DFT results

With r²SCAN+rVV10, we obtain for a-Ta2O5–La2O3 (76 mol% Ta2O5, 24 mol% La2O3) (remark: a learned potential made the glass) a ⟨Z*⟩ of La of 4.45 e, a ⟨Z*⟩ of O of -2.48 e and a ⟨Z*⟩ of Ta of 5.97 e.